compound, space group, system, functional, remark, result, measured
WGeSi, I4mm, -, GGA-PBE, -, formation energy per atom -0.10 eV/atom, -
WMoS4, -, "2D sheet, +2% in-plane biaxial strain", r2SCAN meta-GGA, -, calculated band-gap energy 1.29 eV, -
Pt2As, P4/nmm, -, SevenNet-l3i5 (machine-learned potential), doubtful: it relaxed to a cell whose proportions differ from the given one's by over 8%, softest optical mode frequency at q = 0 (negative if unstable) -50.45 1/cm, -
SnSiO4, P21, +1.5% uniaxial strain along [010], GGA-PBE, -, length of lattice vector a 5.289 Å; lattice constant b 4.929 Å; cell length c 7.730 Å; density 3.474 g/cm^3; average nearest-neighbour interatomic distance 1.745 Å; minimum first-shell coordination distance d_min of O 1.631 Å, -
WZrS3Se, P3m1, pressure: 4 GPa, rev-vdW-DF2, -, volume 19.2 Å³ per atom, -
FeNi, R-3m, -, GGA-PBEsol, -, density 8.820 g/cm^3; average nearest-neighbour interatomic distance 2.473 Å; length of lattice vector a 2.473 Å; cell length c 12.21 Å; average nearest-neighbor distance at the 12-coordinate Ni site 2.480 Å, "FeNi (tetrataenite, P4/mmm): density = 8.28 g/cm³"
MgInAlO4, R3m, -, r2SCAN meta-GGA, -, θD from the mean sound velocity 578.2 K, -
CdZn3O4, Cm, -, GGA-PBEsol, doubtful: the gap is so narrow that the bands may be inverted, me* 0.07 m₀, -